First-principles data

trigonal Rh2RuZr3 [P-3m1] by r2SCAN+rVV10+SOC (remark: doubtful: it includes the strain energy of another functional's geometry) => formation energy -0.76 eV per atom